| compound | method | remark | saddle-point energy for Re permeation through the sheet, relative to bulk Re [eV] | energy of the penetration transition state referenced to the adatom on the pristine sheet [eV] |
|---|---|---|---|---|
| single Re adatom on freestanding graphene with a four-atom hole (one C and its three neighbours) passivated by one H per rim atom (6 rim atoms) | r²SCAN+rVV10 | this method missed its lab check | 6.52 | -1.28 |